formula; space group; method; remark; energy of mixing from InBiO2 and InSbO2 in the R-3m structure [meV/atom]
In2BiSbO4; P2/m; DFT (LDA); doubtful: it includes the strain energy of another functional's geometry; -2.000